When Hf15TiO9N15 (R3) (double counting: following, kelvin: 600) is calculated with r2SCAN+DMFT at 600 K, the magnetic ions' share of the states at the poorer edge of the gap by DMFT, taken as 0 if there is no gap or a wide band sets it is 32 %.
We ran r2SCAN+DMFT at 600 K with a fixed double counting on MnGa3 (P42/mnm) (double counting: fixed, kelvin: 600) and found that its magnetic ions' share of the states at the poorer edge of the gap by DMFT, taken as 0 if there is no gap or a wide band sets it is 0.00 %.